- Ba4Pu3MoO12 [Im-3m]: r²SCAN magnetic moment 0.30 μB/atom